Computed values

The (010) surface of Ca2Nb2O7 in Cmc21 (ending in O over Ca and O, from the bulk band edges) was studied in r²SCAN, where its electron affinity equals 3.52 eV.
The (100) surface of BaV(PO4)2 in C2/m (ending in O over O) was studied in r2SCAN+U, where its surface energy equals 0.84 J/m2.